DFT results

monoclinic Ag2SiSe3 [Cc, #9] by LDA (remark: doubtful: it includes the strain energy of another functional's geometry) => formation enthalpy -0.19 eV/atom
orthorhombic ordered PbS0.2Te0.8 [Imm2, #44] by MACE-MPA-0 (machine-learned potential) => formation enthalpy -0.43 eV/atom
RbNaZnS2 [C2/c] by GGA-PBEsol => formation enthalpy -1.02 eV/atom
rhombohedral BiAlCl6 (bismuth aluminum chloride) [R-3, #148] by LDA => formation enthalpy -1.42 eV/atom